Within HSE06 hybrid DFT, C11H15ClN2O3S (space group P-1) is found to have a theoretical least direct gap of 4.49 eV and a theoretical band gap with spin-orbit coupling of 4.47 eV.
La4Pd12Al (space group #229) was studied in r2SCAN meta-GGA, where its field gradient Vzz (La) equals -4.42 ×10²¹ V/m², its field gradient's asymmetry (La) equals 0.00, its quadrupole coupling size (La) equals 22.0 MHz, its highest NQR line (La) equals 4.72 MHz and its field gradient Vzz (Al) equals 0.00 ×10²¹ V/m².
Within r2SCAN meta-GGA, full-Heusler Rh2MnSb (space group Fm-3m) is found to have a colour CIELAB (L*) of 70, a colour CIELAB (a*) of 0.00, a colour CIELAB (b*) of 1 and a colour CIELAB (C*) of 1.
Within r2SCAN meta-GGA, Ca2LaAg9 (space group #166) is found to have a permittivity at 633 nm (ε1) of -13 and a permittivity at 633 nm (ε2) of 8.2.